First-principles data

1. Ta2V3Mo (space group R-3m), neutral Mo-on-V antisite, 24-atom cell, from the pure elements: MACE-MPA-0 (machine-learned potential) formation enthalpy 0.23 eV
2. Ca2 La1 Se3 (space group No. 164), neutral La on the Ca site (La_Ca), 24-atom cell: PBEsol+D3(BJ) DOS near E_F (about ±0.4 eV) 0.320 states/eV per atom
3. ReWCr10 (space group P-1): PET-OMat-S (machine-learned potential) volume 12.3 Å³ per atom
4. Ca3 O12 Ru2 Zn5 (space group No. 155): DFT-PBEsol calculated bandgap 0.00 eV
5. In1 Pd2 Sr1 (space group No. 194), (10-10) slab, 4.0 Å film: PET-OMAD-S (machine-learned potential) surface energy per unit area 1.12 J/m2
6. Ba2 O4 Ta1 (space group No. 139), (001) slab, 6.6 Å film: DFT-PBEsol DOS near E_F (about ±0.2 eV) 0.474 states/eV per atom
7. Ca3 Sn5 (space group No. 63): DFT-PBEsol bulk modulus B 41 GPa
8. Ga2 Mg1 Sr1 Zn1 (space group No. 119): DFT-r2SCAN DOS near E_F (about ±0.4 eV) 0.395 states/eV per atom